Compound, Space group, Functional, Remark, Formation energy from the elements [eV atom⁻¹]
orthorhombic InTi₄, "Immm, #71", LDA, doubtful: it includes the strain energy of another functional's geometry, -0.1
monoclinic Nb₃Hf₂C₂N₃, "C2/m, #12", r2SCAN, -, -1.2
monoclinic WSrBa₂O₆, "C2/m, #12", r2SCAN+D3(BJ)-ATM, -, -3.0
ZnInGeAs3, Cm, SOGGA, doubtful: it includes the strain energy of another functional's geometry, -0.1